PBEsol gives the (101) face of In$_{2}$ScY$_{2}$ (P4/mbm) (7.6 Å thick film) a work function Φ of 3.45 eV.
HSE06 predicts that the (100) face of PtRh$_{2}$ (I4/mmm) (4.1 Å thick film) has a work function Φ of 4.65 eV.
r²SCAN+SOC gives the (100) surface of Pt4ZnAl3 (I4/mmm) (6.0 Å film) a work function Φ of 4.80 eV.
r²SCAN predicts that the (100) surface of HfSe (I41md) (8.8 Å film) has a work function Φ of 4.15 eV.
r²SCAN predicts that the (110) face of Mo$_{2}$NbPt (Ama2) (6.1 Å thick film) has a work function Φ of 4.20 eV.
MS-PBEl predicts that the (110) face of BiMg$_{2}$Pd (P4/mmm) (9.3 Å thick film) has a work function Φ of 3.96 eV.
SOGGA gives the (101) face of Nb$_{5}$Te$_{4}$ (I4/m) (3.4 Å thick film) a work function Φ of 4.22 eV.
PBEsol gives the (100) face of Al$_{2}$Mg$_{7}$Zn$_{2}$ (C2/m) (10.6 Å thick film) a work function Φ of 3.74 eV.
HSE03 predicts that the (110) face of FeGaV (I4mm) (18.1 Å thick film) has a work function Φ of 4.61 eV.
MGGAC predicts that the (001) surface of Ba2TaO4 (I4/mmm) (19.9 Å film) has a work function Φ of 2.79 eV.
r²SCAN gives a (0001)-oriented film of Ir$_{3}$Rh (thickness of about 11 Å, with substitution of the outermost Ir by Co) (remark: doubtful) a work function Φ of 4.86 eV.
PBEsol predicts that a neutral Se vacancy in a sheet of SnZnSeTe (36-atom cell) (remark: doubtful) has a work function Φ of 4.64 eV.